Simulation summary

At the DFT (PBEsol) level, the band of the O-H stretch of weakly hydrogen-bonded OH bonded to Al and Si (one mode per cell) at the reacting site before the step Al-O-H* + Hf(NMe2)4 → Al-O-Hf(NMe2)3* + HNMe2 (earlier: AlMe3 monomer binds at O-H and loses Me as CH4, then H2O replaces the grafted group's Me with OH, releasing CH4 (twice)) on hydroxylated α-cristobalite SiO2(101) (single silanols, 4.9 OH/nm²) (1.6 nm² cell) shows an avg. bond length (stretching bonds) of 0.997 Å.